First-principles data

cubic MgLa2Al(110) surface (Fm-3m), t_film = 13.5 Å | r2SCAN+SOC | calculated E_gap 0.00 eV
hexagonal ZrTiB4(11-20) surface (P6/mmm), t_film = 9.3 Å | r2SCAN+D3(BJ) | N(E) within ~0.2 eV of E_F 0.433 states/eV per atom
rhombohedral Ta3C2 (R-3m), tantalum-site scandium (6-fold site), substituted fraction x = 1/21 | r²SCAN | a 3.140 Å | c-axis lattice parameter 22.43 Å | average bond length at the dopant site (6 nearest neighbors) 2.270 Å | relative change in mean atomic volume 0.405 %
Zn3SSeTe (Pm), Sb substituting for Te (site 1 of 2), 1 in 4 | HSE06 | calculated largest E_g near the Fermi energy 1.049 eV | calculated energy of the lowest unoccupied state relative to the highest occupied state 0.000 eV
tetragonal MgLa2SiO6(100) surface (I4/m), t_film = 10.7 Å | HSE06 | VBM depth below vacuum 6.95 eV
tetragonal GaN (gallium(III) nitride) (P42/mnm), gallium-site aluminum, substituted fraction x = 1/16 | HSE06 | calculated largest E_g near the Fermi energy 3.305 eV | calculated energy of the lowest unoccupied state relative to the highest occupied state 3.305 eV [experimental value: undoped GaN (phase not stated): band gap = 3.5 eV (1.6 K)]
tetragonal BaIrGe3 (I4mm), germanium-site lead (4-fold site), substituted fraction x = 1/15 | r²SCAN | a 4.605 Å | c-axis lattice parameter 10.31 Å | average bond length at the dopant site (4 nearest neighbors) 2.816 Å | relative change in mean atomic volume 2.559 %
RuFe2Al3 (P4/mmm) | SevenNet-l3i5 (machine-learned potential) | lowest zone-centre optic mode frequency (negative when imaginary) 120.6 cm⁻¹
monoclinic TiPd (P21/m) | MS-PBEl | N(E) within ~0.2 eV of E_F 1.006 states/eV per atom | avg. Fermi velocity v_F 3.023 10⁵ m/s
tetragonal Sc4TiN5 (I4/mmm), neutral titanium vacancy, pure-element reservoirs, 50-atom supercell | r²SCAN | E_form 4.44 eV
tetragonal RaFAt(100) surface (P4/nmm), t_film = 9.6 Å | r²SCAN | calculated E_gap 3.31 eV
rhombohedral La2FePdO6 (R-3), neutral lanthanum vacancy, pure-element reservoirs, 30-atom supercell | PBEsol (remark: not the ground state; doubtful) | E_form 8.25 eV
Ba3Cu2Si4 (C2/m) | PBEsol | lowest zone-centre optic mode frequency (negative when imaginary) 61.78 cm⁻¹
tetragonal TaWMo2(110) surface (P4/mmm), t_film = 4.5 Å | PET-MAD-S 1.6 (machine-learned potential) | specific surface energy 3.01 J/m^2
monoclinic Ga5PAs3Sb(010) surface (Cm), t_film = 8.1 Å | HSE06 | calculated E_gap 1.56 eV
Ti7Cu3Al4 (P4mm), Nb substituting for Ti (site 3 of 7), 14.3% Nb | PBEsol | N(E) within ~0.4 eV of E_F 0.898 states/eV per atom
URuGa (P-62m), (10-10) surface, 11.6 Å film | r²SCAN (remark: doubtful) | work function Φ 3.19 eV
K2NaTiOF5 (I4mm), (100) surface, 5.9 Å film | HSE12s | electron affinity χ 1.47 eV
Hg3Se2Te (Cc), Sb substituting for Te, 1 in 6 | PBEsol | substitutional energy 0.91 eV
Ca4AuBi3 (P4/mmm) | HSE06 | N(E) within ~0.4 eV of E_F 0.215 states/eV per atom
cubic MgPtPdAl (F-43m) | MACE-MPA-0 (machine-learned potential) | ΔH_f -0.90 eV/atom
BiSb3Se4Te2, sheet | PBEsol+D3(BJ) | VBM depth below vacuum 5.64 eV
orthorhombic CdZn4SeTe4 (Imm2) | PBEsol | lowest zone-centre optic mode frequency (negative when imaginary) 40.11 cm⁻¹
Cu4Si (I4/m) | PET-OMat-S (machine-learned potential) | atomic volume 11.9 Å3/atom